DFT results

With PBEsol, we obtain for the (100) facet of IrPdGe (P4/nmm) (3.8 Å slab) an electron work function of 5.1 eV.

With LDA, we obtain for a slab model of the (001) surface of AgCu (ca. 9 Å thick, outermost silver exchanged for indium) an electron work function of 4.4 eV.